Computed values

Formula; System; Functional; Remark; log10 of an upper bound on the summed one-step unimolecular decomposition rates via monomers in s⁻¹ at 100 °C; log10 of an upper bound on the summed one-step unimolecular decomposition rates via monomers in s⁻¹ at 200 °C; log10 of an upper bound on the summed one-step unimolecular decomposition rates via monomers in s⁻¹ at 300 °C; log10 of an upper bound on the summed one-step unimolecular decomposition rates via monomers in s⁻¹ at 400 °C; Temperature at which an upper bound on the total one-step unimolecular decomposition rate by way of monomers reaches 0.01 s⁻¹ [°C]
gaseous IrCl3; 10 Pa in N2 diluent (100 Pa); unimolecular rate theory on PBE0-D3(BJ); "the same calculation in ωB97M-V missed its lab check on main-group rates; the vapour is mostly oligomers, which may decompose faster; faster routes may be missing; spin-orbit coupling is treated only roughly"; -29.1; -18.9; -12.3; -7.8; 660